According to r2SCAN, a self-trapped hole polaron in LiBeP (P4/nmm) (remark: no self-trapped carrier was found) has a trapping energy of 0.00 eV. At the r2SCAN level, a small electron polaron in LT-TiPtGe (remark: no self-trapped carrier was found) shows a trapping energy of 0.00 eV. According to r2SCAN, a self-trapped hole in In6WO12 (R-3) has a trapping energy of 0.78 eV, a level above valence band of 2.02 eV, a distortion energy of 1.24 eV and a hopping barrier of 0.23 eV. At the r2SCAN level, a self-trapped hole in Bi2SiO5 (Cmc21) shows a trapping energy of 0.32 eV, a level above valence band of 1.16 eV and a distortion energy of 0.84 eV. According to r²SCAN+rVV10, a self-trapped hole polaron in monoclinic SF₆ has a trapping energy of 1.01 eV, a level above valence band of 3.20 eV, a distortion energy of 2.19 eV and a hopping barrier of 0.14 eV. According to r2SCAN, a self-trapped electron in Ag4HgGe2S7 (Cc) (remark: no self-trapped carrier was found) has a trapping energy of 0.00 eV. At the r2SCAN level, a self-trapped hole polaron in beta-SrCN₂ (R3̄m) shows a trapping energy of 0.33 eV, a level above valence band of 1.14 eV, a distortion energy of 0.81 eV and a hopping barrier of 0.16 eV. At the r²SCAN+rVV10 level, a self-trapped hole polaron in YBiSe₃ (P2₁/m) (remark: no self-trapped carrier was found) shows a trapping energy of 0.00 eV. At the r2SCAN level, a small electron polaron in stephanite (Ag₅SbS₄) (remark: no self-trapped carrier was found) shows a trapping energy of 0.00 eV. According to r2SCAN, a small electron polaron in hexagonal delafossite YCuO₂ (remark: the carrier may be free) has a trapping energy of 0.81 eV, a level below conduction band of 2.15 eV, a distortion energy of 1.34 eV and a hopping barrier of 0.23 eV. According to r2SCAN, a self-trapped hole polaron in SrCuTeF (P4/nmm) (remark: no self-trapped carrier was found) has a trapping energy of 0.00 eV. According to r2SCAN, a small electron polaron in CaSnF₆ (R3̄) has a trapping energy of 1.31 eV, a level below conduction band of 3.44 eV and a distortion energy of 2.13 eV. According to r²SCAN+rVV10, a small electron polaron in Bi₃B₅O₁₂ (Pnma) has a trapping energy of 0.66 eV, a level below conduction band of 2.19 eV, a distortion energy of 1.53 eV and a hopping barrier of 0.37 eV. According to r²SCAN+rVV10, a self-trapped hole polaron in Cu₂CdGeTeSe₃ (Cm) (remark: no self-trapped carrier was found) has a trapping energy of 0.00 eV. According to r2SCAN, a self-trapped hole polaron in NbFeSb half-Heusler (remark: no self-trapped carrier was found) has a trapping energy of 0.00 eV. At the r2SCAN level, a small electron polaron in Y₂ScInS₆ (R3) (remark: no self-trapped carrier was found) shows a trapping energy of 0.00 eV. According to r2SCAN, a self-trapped hole in IrSbAs (P21/c) (remark: no self-trapped carrier was found) has a trapping energy of 0.00 eV. At the r2SCAN level, a small electron polaron in Sr₇Zr(BO₃)₆ (R3̄) shows a trapping energy of 1.13 eV, a level below conduction band of 2.44 eV and a distortion energy of 1.31 eV. According to r²SCAN+rVV10, a self-trapped hole polaron in PdSeO₃ (P2₁/m) (remark: no self-trapped carrier was found) has a trapping energy of 0.00 eV. According to r2SCAN, a small electron polaron in LaSb₃O₉ (Cmcm) (remark: no self-trapped carrier was found) has a trapping energy of 0.00 eV. According to r²SCAN+rVV10, a self-trapped electron in AgP15 (P-1) (remark: no self-trapped carrier was found) has a trapping energy of 0.00 eV. According to r²SCAN+rVV10, a self-trapped hole in BiAl2Se4 (P4/nnc) has a trapping energy of 0.26 eV, a level above valence band of 0.73 eV and a distortion energy of 0.47 eV. At the r2SCAN level, a self-trapped hole polaron in NaW₂O₅(AsO₄) (P2₁2₁2₁) shows a trapping energy of 0.70 eV, a level above valence band of 2.07 eV, a distortion energy of 1.37 eV and a hopping barrier of 0.26 eV. According to r²SCAN+rVV10, a small electron polaron in Bi₃GaS₆ (Cmc2₁) (remark: no self-trapped carrier was found) has a trapping energy of 0.00 eV. At the r2SCAN level, a self-trapped electron in Na6CdCl8 (Fm-3m) shows a trapping energy of 0.87 eV, a level below conduction band of 2.52 eV and a distortion energy of 1.65 eV. According to r2SCAN, a self-trapped hole polaron in 24R-SiC (remark: no self-trapped carrier was found) has a trapping energy of 0.00 eV. At the r2SCAN level, a self-trapped hole polaron in stannite-type Cu₂MgSnS₄ (remark: no self-trapped carrier was found) shows a trapping energy of 0.00 eV. According to r2SCAN, a self-trapped electron in GeSi3 (P-4m2) (remark: no self-trapped carrier was found) has a trapping energy of 0.00 eV. According to r2SCAN, a self-trapped hole polaron in Mg₂Zn₃SeS₄ (I4̄m2) has a trapping energy of 0.07 eV, a level above valence band of 0.86 eV and a distortion energy of 0.79 eV. According to r2SCAN, a self-trapped hole in Zn2SeS (R3m) (remark: no self-trapped carrier was found) has a trapping energy of 0.00 eV. According to r2SCAN, a small electron polaron in BeCdSi₂P₄ (I4̄) (remark: no self-trapped carrier was found) has a trapping energy of 0.00 eV. According to r2SCAN, a self-trapped electron in Al4B6O15 (R3) has a trapping energy of 1.02 eV, a level below conduction band of 3.49 eV and a distortion energy of 2.47 eV.